DFT results

La2Ag4InSn3 in #115 by r2SCAN meta-GGA => R(450 nm) 49 %, R(550 nm) 51 %, R(633 nm) 53 %, R(650 nm) 54 %